Calculated properties

r2SCAN run on FeLa₂NiO₆ [C2/m, monoclinic] finished: Weiss constant θ = 2.2 K